Calculated properties

- InGaZnO$_{4}$ in the amorphous phase, O atom (bonded to 1 In and 3 Zn; 2.53 Å from the defect) at interstitial H (charge +1; as a hydroxyl; nearest metals Zn at 2.4 Å, Zn at 2.5 Å, Zn at 2.5 Å, In at 2.7 Å and Ga at 2.9 Å): r²SCAN (remark: such values missed their lab check; a learned potential made the glass) electric quadrupole coupling constant C_Q of the O-17 nucleus 2.86 MHz, quadrupolar asymmetry 0.57